First-principles data

An O atom (bonded to 1 In and 2 Ga; 3.33 Å from the defect) at interstitial H (charge -1; as a hydroxyl; nearest metals Zn at 2.4 Å, Ga at 2.5 Å, In at 2.6 Å, In at 2.7 Å and Zn at 3.0 Å) in a-InGaZnO4 (cooling rate 3 K/ps) was studied in DFT-r2SCAN (remark: such values missed their lab check; a learned potential made the glass; it may ionize in a larger cell; metals trap two of the electrons, and in HSE06 such forms are almost never as stable as charge +1; includes a lasting rearrangement of the glass), where its electric quadrupole coupling constant C_Q of the O-17 nucleus equals 4.70 MHz and its η (EFG) equals 0.52.